Ru₅Sc₂Si₂Ta [No. 127] by r²SCAN+rVV10 → crystal density 9.13 g cm⁻³, energy above the convex hull of competing phases -15 meV/atom, atomization energy per atom 6.72 eV atom⁻¹, DOS at the Fermi level 0.42 per eV per atom
AsCd₂Ge₂P₃ (101) [No. 5] by r2SCAN meta-GGA → surface energy γ 0.70 J/m^2
AlSi₇Ti₄ [No. 119] by r2SCAN meta-GGA → modulus of rigidity (G) 116 GPa, E 270 GPa
CdHg₄Se₄Te (100) [No. 119] by r²SCAN+rVV10 → surface energy γ 0.32 J/m^2